Calculated properties

At the hybrid DFT (HSE06) level, GaBNP (space group P3m1) shows a calculated widest band gap in the vicinity of the Fermi level of 1.403 eV and a calculated energy of the lowest unoccupied state relative to the highest occupied state of 1.403 eV.
At the optPBE-vdW level, orthorhombic BaCaSi (space group Pnma, #62) shows a calculated minimum direct energy gap of 0.245 eV.
At the DFT (LDA) level, the (110) face of tetragonal Pt₂Pd (space group I4/mmm, #139) (3.9 Å thick) (remark: doubtful) shows a DOS within ~0.2 eV of EF of 1.889 states/eV per atom.
According to HSE06+D3(BJ), a two-dimensional crystal of orthorhombic TaMoS₃Se (space group Pmc2₁, #26) (2 ML) has a calculated E_gap of 0.00 eV.
At the DFT (r2SCAN) level, the point defect Sb_{V} (12-fold site) in tetragonal V₃B₂ (space group P4/mbm, #127) (1 in every 18 substituted) shows an a of 5.736 Å, a cell parameter along the c axis of 3.035 Å, a mean dopant–neighbour distance over the 12 closest atoms of 2.590 Å and a change in cell volume per atom of 2.249 %.
According to r²SCAN+D3(BJ), the neutral point defect Al_{Cu} in trigonal AgCuAl₄ (space group P3m1, #156) (24 atoms per supercell) has a DOS within ~0.4 eV of EF of 0.280 states/eV per atom.
According to r²SCAN+D3(BJ), the (11-20) surface of BaSrTe2 (space group R-3m) (9.6 Å film) has a calculated E_gap of 1.97 eV.
At the DFT (r2SCAN) level, the point defect Sc_{Al} in gahnite (ZnAl₂O₄) (1 in every 16 substituted) shows a calculated widest band gap in the vicinity of the Fermi level of 4.693 eV and a calculated energy of the lowest unoccupied state relative to the highest occupied state of 4.693 eV.
At the DFT (PBEsol) level, hexagonal La₆IrTe₂ (space group P6̄2m, #189) shows a DOS within ~0.4 eV of EF of 0.974 states/eV per atom, a shear modulus (VRH average) of 32.12 GPa, a modulus of elasticity (Hill average) of 81.21 GPa, an elastic stiffness c11 of 96.70 GPa, an elastic stiffness c12 of 41.36 GPa and an elastic stiffness c13 of 36.60 GPa.
According to HSE06@PBE, the (010) face of monoclinic ordered Ga₀.₅Al₀.₅N (space group Cm, #8) (7.9 Å thick) has an ionization energy of 6.57 eV.
At the hybrid DFT (HSE06) level, the point defect Cu_{Au} in tetragonal MnPd₉Au₂ (space group P4/mmm, #123) (1 in every 4 substituted) shows a DOS within ~0.4 eV of EF of 0.468 states/eV per atom and a maximum site-projected spin moment of 4.464 μB.
At the DFT (r2SCAN) level, tetragonal ordered CoIn₀.₂Al₀.₈ (space group P4/mmm, #123) shows an a of 2.843 Å, a cell parameter along the c axis of 14.80 Å, a density of 7.185 g/cc, an average nearest-neighbor distance of 2.464 Å and a shortest interatomic distance d_min of 2.426 Å.
According to WC, the neutral point defect V_{Pt} (next to 2 Ag and 10 Pt) in cubic Pt₇Ag (space group Fm3̄m, #225) (32 atoms per supercell) has a DOS within ~0.4 eV of EF of 1.225 states/eV per atom.
According to DFT (r2SCAN), orthorhombic SrPdInGa₃ (space group Cmcm, #63) has a volume of 20.9 Å3/atom.
According to DFT (PBEsol), tetragonal ScMnPt₂ (space group I4/mmm, #139) has a DOS within ~0.2 eV of EF of 0.496 states/eV per atom, an average Fermi velocity of 4.344 10⁵ m/s, a near-EF spin polarization of -46.22 %, a shear modulus (VRH average) of 74.92 GPa, a modulus of elasticity (Hill average) of 196.2 GPa and an elastic stiffness c11 of 232.3 GPa.
At the rVV10 level, the neutral point defect V_{Te} (site 1 of 5) in monoclinic ordered Sb₂Se₀.₅Te₂.₅ (space group Cm, #8) (30 atoms per supercell, pure elements as reference) shows a formation energy of 1.44 eV.